Computed values

V3W5 in Im-3m by WC -> density of states within about 0.2 eV of the Fermi level 0.550 states/eV per atom